DFT results

1. monoclinic MgPd$_{3}$B (space group C2, No. 5): r2SCAN mean Bader charge (Mg) 1.61 e, mean Bader charge (Pd) -0.56 e, mean Bader charge (B) 0.08 e